Sm2Ta2O7Cl2 (C2/m), (001) face, O termination above SmO2
functional: r²SCAN
remark: 4f levels left out
tensile surface stress averaged over directions: 1.1 N/m